{"compound": "orthorhombic Ba4CaScRuMoO12", "space_group": "Pmmn", "method": "r2SCAN+U+rVV10", "computed Eg [eV]": 1.25}
{"compound": "CsRb2As", "space_group": "Fm-3m", "method": "HSE", "computed Eg [eV]": 1.28}
{"compound": "monoclinic Mo2Si2O7", "space_group": "C2/m", "method": "r2SCANh", "magnetic moment per atom [μB/atom]": 0.00}
{"compound": "SrCaScRuO6", "space_group": "P21", "system": "(112) surface", "method": "r²SCAN", "γ_surf [J m-2]": 1.42}
{"compound": "YAl4N5", "space_group": "Pmn21", "method": "r²SCAN", "computed Eg [eV]": 3.01}
{"compound": "Mn2VS4", "space_group": "P-1", "method": "r²SCAN", "magnetic moment per atom [μB/atom]": 0.00}
{"compound": "hexagonal Zr4TaB2", "space_group": "P6_3/mmc", "method": "r²SCAN", "volume per atom [A^3/atom]": 18.2}
{"compound": "TiMoCo2Ge2", "space_group": "P-4m2", "method": "HSE", "computed Eg [eV]": 0.90}